First-principles data

Crystal; System; Functional; Remark; Weakening of adsorption relative to the clean surface (positive if weaker) [eV]
Mo((CH3)3CN)2(N(CH3)2)2 adsorbed on Mo(110) precovered with 3.4 N(CH3)2 per nm²; 1.75 nm² cell; optB88-vdW//rev-vdW-DF2; "the same calculation in rev-vdW-DF2 missed its lab check on clean surfaces; it binds differently on the clean surface"; 3.77
NH2 adsorbed on a (0001) ruthenium surface already carrying 1.9 acetylacetonate groups per square nanometer; 1.59 nm² cell, acac: acetylacetonate; RPBE//rev-vdW-DF2; "the same calculation in rev-vdW-DF2 missed its lab check on clean surfaces; the clean surface's cell may differ in width"; 0.33